DFT results

## h-BN (P63/mmc), Be on B's site next to a vacancy of N, at the measured lattice, charge +1, spin 1/2, about Cs symmetry, nucleus: B with 3 N at 1.43 to 1.48 Å, 2.38 Å from the atom with the most spin, mean of 2 alike
HSE06 hybrid DFT results
remark: this charge is never the stable one; in a test radical the isotropic part was over 25% off the all-electron value
principal ¹¹B hyperfine value (smallest in size): 9.10 MHz
principal ¹¹B hyperfine value (middle in size): 9.33 MHz
principal ¹¹B hyperfine value (largest in size): 13.5 MHz
core-polarization part of the isotropic ¹¹B hyperfine coupling: -1.10 MHz

## cubic diamond (C), Na_C, total magnetic moment 2 μB for q = -1 and 1 μB for q = -2
r2SCAN meta-GGA results
remark: the spin is unsure; this method missed its lab check
transition level above valence band (-1/-2): 3.58 eV
transition level below conduction band (-1/-2): 0.78 eV

## otherwise H-terminated Si(001)-2×1, band of the symmetric Ge-H stretch of GeH3 bonded to Ge (one mode per cell) at the reacting site after the step Ge2H6(g) → GeH3* + GeH3* (at the two atoms of one dimer (bare Si and bare Ge)), 2.4 nm² surface cell
rev-vdW-DF2 results
remark: the product may have lower forms
mean length of the stretching bonds: 1.542 Å

## O vacancy near the monoclinic-HfO2(001)/amorphous-SiO2 interface, within monoclinic HfO2, 1.5 Å away from interface no. 1
r2SCAN meta-GGA results
remark: one site in one model; a lower state of another sort isn't counted; the same calculation in HSE06 missed its lab check
transition level above valence band of monoclinic HfO2 (+2/+1): 2.59 eV

## HfO2(-111) (monoclinic, hydroxylated, 2.3 terminal OH nm⁻² + 2.3 bridging OH nm⁻²), surface Hf atom (bonded to H and 6 O; 1.6 Å below the adsorbate-free surface's top heavy atom; one of 2 alike) beside the adsorbed product of the step O-H* + SiH3(NSi2H6) → O-SiH3* + disilazane, surface coverage 0.76 nm⁻²
r2SCAN+rVV10 results
remark: the product may have lower forms
bond length Hf-H: 2.01 Å
shortest bond length Hf-O: 2.01 Å
longest bond length Hf-O: 2.22 Å

## SiH3N(CH3)2* → SiH2N(CH3)2* + H* on O-precovered, Si-terminated Mo3Si(110) (16.3 O/nm²), supercell area of 1.35 nm²
rev-vdW-DF2 results
remark: this method missed its lab check on clean surfaces' barriers; the surface itself rearranges; counts from the reactant's rearranged layer; the top may be too high, as its layer is in a higher form than the reactant's; the search may have missed a lower arrangement of the layer; may include a further rebuilding of the surface; any barrier to entering the layer is left out
energy of the transition state relative to the gas-phase reactant: -0.88 eV

## bare monoclinic WO3(001), ordered monolayer of the thiol C6HF5S (R-SH → RS* + H*, R = pentafluorophenyl, H* on a surface anion), 1.84 molecules per nm², 1 per cell
optB88-vdW on rev-vdW-DF2 geometries results
remark: this kind of calculation missed its lab check; such changes were mostly too negative; protons moved, so the layer isn't quite the equation's product
change in work function on coating (the step in the vacuum level, with no band bending): -0.42 eV

## ZrF4 (β polymorph), (-111) surface, ligand transfer F* + SOCl2 → Cl* + SOFCl, which hands Cl to a top Zr atom (originally bonded to 6 F), 1.80 nm² supercell
r2SCAN+rVV10 results
remark: this method missed its lab check on barriers; the barrier may be largely the molecule's release from another site
activation barrier (from the adsorbed state): 1.42 eV
transition-state energy (relative to the separated reactants): 0.70 eV
reverse barrier (from the adsorbed products): 0.01 eV

## alpha-Al2O3 (R-3c), interstitial Ni, charge -1, spin 1/2, about C1 symmetry, nucleus: O with 3 Al at 1.81 to 1.94 Å and 1 Ni at 1.98 Å, 1.98 Å from the atom with the most spin
r2SCAN on HSE06 geometries results
remark: this charge is never the stable one
quadrupole coupling eQVzz/h of ¹⁷O: 2.06 MHz
net spin on the atom (in its Voronoi cell): 0.072 electrons

## HfZrO4 (Pc), Ga on Hf's site next to W on Hf's site, polar orthorhombic phase, Hf and Zr in alternate (001) planes, charge -1, spin 1, about C1 symmetry, nucleus: Hf with 7 O at 2.04 to 2.26 Å, 3.53 Å from the atom with the most spin
r2SCAN on HSE06 geometries results
remark: hardly checked against measurements for such a metal; the isotropic part lacks core polarization
isotropic ¹⁷⁷Hf hyperfine coupling a: 4.14 MHz
axial ¹⁷⁷Hf hyperfine coupling b (A∥ = a + 2b): 0.25 MHz

## amorphous Ga-Zn-O with Ga:Zn = 5:1, Ga atom (bonded to 5 O; to 4 O without the defect; 2.71 Å from the defect) at interstitial H (charge -1; as a hydroxyl; nearest metals Ga at 2.3 Å, Ga at 2.6 Å, Ga at 2.7 Å, Zn at 3.0 Å and Ga at 3.2 Å)
LAK on r2SCAN geometries results
remark: such values missed their lab check; a learned potential made the glass; metals trap two of the electrons; includes a lasting rearrangement of the glass
quadrupole coupling C_Q of ⁷¹Ga: 11.8 MHz

## Si at the Σ3 (111)[1-10] symmetric tilt grain boundary (coherent twin) in fcc Al, substituting for Al, 7.24 solute atoms per nm²
LAK + Landauer transport results
remark: the same calculation in r2SCAN missed its lab check on pure metals' clean boundaries; the solute hardly binds there; the solute's site lies off the boundary plane; may not be converged
specific resistance added to the clean boundary's: 0.13 fΩ m²
specific resistance: 0.265 fΩ m²
mean electron reflection probability: 26.6 %
Landauer conductance per area: 1.006 ×10¹⁵ S/m²